Simulation summary

With SevenNet-l3i5+D3(BJ) (machine-learned potential), we obtain for HfSSe (space group P2₁/m, #11) (+1.6% uniaxial strain along [001]) (remark: without LO-TO splitting) a highest-frequency Γ mode without LO–TO splitting of 314 cm-1.

Calculations on W3Ni2 (space group P4/mmm) with SevenNet-0 (machine-learned potential) yield a G_Hill of 40.89 GPa, a Hill-averaged Young's modulus of 117.3 GPa, a C11 of 416.6 GPa, a C12 of 207.0 GPa, a C13 of 274.1 GPa and a C33 of 334.5 GPa.

With PBEsol, we obtain for BiClMnS₂ (space group C2/m, #12) (+2% biaxial strain in the (001) plane) (remark: doubtful: the gap is so narrow that the bands may be inverted) a me* of 0.62 m_0.

Calculations on ZrTi2N2O (space group I4mm) (+1% biaxial strain in the (100) plane) with r2SCAN yield a density of states N(E) averaged over approximately EF ± 0.2 eV of 0.481 states/eV per atom, a strain energy Es of 2.641 meV per atom and a mean in-plane stress (negative in compression) of 3.922 GPa.

With r2SCAN, we obtain for Ag (space group R-3m) (at 2 GPa) an a-axis lattice constant of 2.892 Å, a c of 21.18 Å, a mass density of 10.51 g/cm³, a mean nearest-neighbor separation of 2.884 Å, a shortest bond length from Ag to its first coordination sphere of 2.884 Å and a longest Ag bond length in the first coordination shell of 2.892 Å. Measurements on Ag (Fm-3m) at ambient pressure find a density of 10.5 g/cm³ (bulk).

Calculations on Mn3Sn (space group P63/mmc) with r2SCAN yield a total magnetic moment per atom of 2.30 Bohr magnetons per atom.

Calculations on PdNiGe (space group Pmn21) with optB88-vdW yield an average volume per atom of 14.1 A^3/atom.

With r2SCAN, we obtain for a 2D sheet of GaP a CBM depth below vacuum of 3.75 eV.